DFT results

compound, space group, case, functional, remark, specific surface energy [J m⁻²], measured
Cu2SrO3, Cmmm, "(100) slab, 5.9 Å film", PBEsol, -, 0.96, -
Ti3CN2, Immm, "(001) slab, 9.0 Å film", PBE, doubtful: it includes the strain energy of another functional's geometry, 2.64, -
NiRb2F6, Fm-3m, "(110) slab, 11.9 Å film", PET-OMAD-S (machine-learned potential), -, 0.17, -
WHfN2, P-6m2, "(11-20) slab, 7.3 Å film", revPBE, doubtful: it includes the strain energy of another functional's geometry, 2.30, -
ordered AgI0.5Br0.5, P4/nmm, "(100) slab, 4.3 Å film", PBE+D3(BJ), doubtful: it includes the strain energy of another functional's geometry, 0.27, -
TaNb3, Fm-3m, "(110) surface, 4.7 Å film", PBEsol, doubtful: it includes the strain energy of another functional's geometry, 2.41, -
In3GaAlSb5, R3m, "(11-20) surface, 4.5 Å film", PBEsol, -, 0.40, -
CdCl2, Pnnm, "(001) slab, 9.7 Å film", PET-OMat-S (machine-learned potential), -, 0.29, -
B20 CoSi, P213, "(001) slab, 4.4 Å film", PBE+D2, doubtful: it includes the strain energy of another functional's geometry, 2.52, -
In, R-3m, "(0001) slab, 22.7 Å film", PBE, -, 0.29, In (I4/mmm): mean surface energy 0.63 J/m² (generally measured just below the melting point)
Mo2WTa2, Fmmm, "(010) slab, 6.8 Å film", LDA, doubtful: it includes the strain energy of another functional's geometry, 3.40, -
monoclinic Ga2O3, -, "(100) slab, 12.1 Å film", PW91, doubtful: it includes the strain energy of another functional's geometry, 0.56, -